DFT results

bare Mo(110), MoO2Cl2 adsorbed on a full inhibitor layer of iodoethane (bound by EtI → C2H5* + I*; 2.6 per nm²), less one molecule per cell,, 1.54 nm² cell; r²SCAN+rVV10 (remark: not checked against measurements); adsorption energy of the intact molecule, negative when bound -3.75 eV
W(110) with a (2×1) overlayer of 0.5 ML O in threefold hollow sites, tetrakis(dimethylamido)hafnium adsorbed on a full inhibitor layer of (dimethylamino)trimethylsilane (bound by SiMe3(NMe2) → SiC3H9* + C2H6N*; 1.2 per nm²), less one molecule per cell,, lateral cell area: 1.70 nm²; rev-vdW-DF2//r²SCAN+rVV10 (remark: not checked against measurements); adsorption energy of the intact molecule, negative when bound -2.34 eV
bare TiN(100) slab, dicarbonyl(cyclopentadienyl)(ethyl)ruthenium adsorbed, lateral cell area: 1.16 nm²; optB88-vdW//r²SCAN+rVV10 (remark: not checked against measurements); adsorption energy of the intact molecule, negative when bound -1.52 eV
bare Ru(0001) slab, TiBr4 adsorbed on a full inhibitor layer of butanethiol (bound by BuSH → C4H9S* + ½ H2; 5.7 per nm²), lateral cell area: 1.57 nm²; rev-vdW-DF2//r²SCAN+rVV10 (remark: not checked against measurements); adsorption energy of the intact molecule, negative when bound -0.65 eV
bare Cu(111) slab, bis(acetylacetonato)dicarbonylruthenium adsorbed, lateral cell area: 1.48 nm²; r²SCAN+rVV10 (remark: the adsorbed molecule has a nearly broken bond); adsorption energy of the intact molecule, negative when bound -1.90 eV
amorphous HfO2 surface with an OH density of 6.7 nm⁻², tetrakis(dimethylamido)hafnium adsorbed on a full inhibitor layer of butyl(dimethylamino)dimethylsilane (bound by SiMe2(nBu)(NMe2) + H* → SiC6H15* + C2H7N; 2.5 per nm²), lateral cell area: 1.19 nm²; rev-vdW-DF2//r²SCAN+rVV10 (remark: not checked against measurements; one patch of a glass that a learned potential made); adsorption energy of the intact molecule, negative when bound -0.70 eV
amorphous Al2O3 surface with an OH density of 7.2 nm⁻², bis(acetylacetonato)dioxomolybdenum adsorbed on a full inhibitor layer of acetic acid (bound by AcOH + OH* → C2H3O2* + H2O; 5.4 per nm²), lateral cell area: 1.11 nm²; rev-vdW-DF2//r²SCAN+rVV10 (remark: not checked against measurements; crowded by its periodic images; one patch of a glass that a learned potential made; the reference layer relaxed to a lower form; the slab has a lower form); adsorption energy of the intact molecule, negative when bound -0.79 eV
α-cristobalite SiO2(101) with 4.9 OCH3 per nm², tricarbonyl(trimethylenemethane)ruthenium adsorbed, 1.63 nm² cell; optB88-vdW//r²SCAN+rVV10 (remark: not checked against measurements); adsorption energy of the intact molecule, negative when bound -0.66 eV
bare C54 TiSi2(001) surface, H2 adsorbed on a full inhibitor layer of bis(dimethylamino)dimethylsilane (bound by SiMe2(NMe2)2 → SiC4H12N* + C2H6N*; 1.3 per nm²), lateral cell area: 1.57 nm²; rev-vdW-DF2//r²SCAN+rVV10 (remark: r2SCAN+rVV10 missed its lab check on layers' densities and losses; the slab has a lower form); adsorption energy of the intact molecule, negative when bound -0.27 eV